Simulation summary

compound, system, theory, remark, "relative energy of the parent bulk polymorph, referenced to bulk monoclinic P21/c [meV per cation]"
a free-standing (101) film of 16 cation layers cut from polar orthorhombic (Pca21) ZrO2, "polar axis c, bare, faces named by its polarization as cut", r2SCAN on r2SCAN+rVV10 geometries, not checked against measurements, 50.0